Computed values

We ran SCAN on SnSi<sub>5</sub>Ge<sub>6</sub> [Pm, No. 6] and found that its calculated widest gap near the Fermi level is 0.506 eV and its calculated gap between filled and empty levels is 0.506 eV.

We ran HSE06@PBE on Si<sub>2</sub>CN<sub>4</sub>(100) [Aea2, No. 41] (13.8 Å film) and found that its ionization potential is 7.47 eV.